At the PBEsol level, YZn2Al (space group Amm2) shows a volume of 18.0 A^3/atom.
According to PET-MAD-S 1.6 (machine-learned potential), LaCu5F8 (space group I-4m2) has a volume of 15.4 A^3/atom.